{"formula": "CH₄N₂Se", "sg": "P4/nmm, no. 129", "case": "P = 2 GPa", "xc": "PBEsol+D3(BJ)", "theoretical smallest valence-to-conduction band gap at the same k-point [eV]": 3.693}